Computed values

According to DFT-PBEsol, BaPb2Hf3O9 in Cmmm has a V/N of 14 Å³/atom.

At the DFT-PBEsol level, YLu2TaO7 in Cmcm, No. 63 (+2.25% (001) biaxial strain) shows a V/N of 13 Å³/atom.

At the DFT-r2SCAN level, Mg3YTe4 in Cmmm, No. 65 shows a V/N of 28 Å³/atom.

At the DFT-HSE06 level, TaNbInGe in P-3m1, No. 164 (remark: doubtful: it relaxed to a cell whose proportions differ from the given one's by over 8%) shows a V/N of 19 Å³/atom.

At the DFT-r2SCAN level, Pt2Cu3Au3 in P2/m (P2/m order with 53% unlike pairs) shows a V/N of 15 Å³/atom.

According to DFT-r2SCAN, AgInSn in F-43m, No. 216 has a V/N of 26 Å³/atom.

At the PET-OMAD-S (machine-learned potential) level, Rb2CuAuI6 in I4/mmm, No. 139 shows a V/N of 37 Å³/atom.

According to DFT-r2SCAN, LaPt4CuGa2 in C2/m, No. 12 (+0.75% (001) biaxial strain) has a V/N of 18 Å³/atom.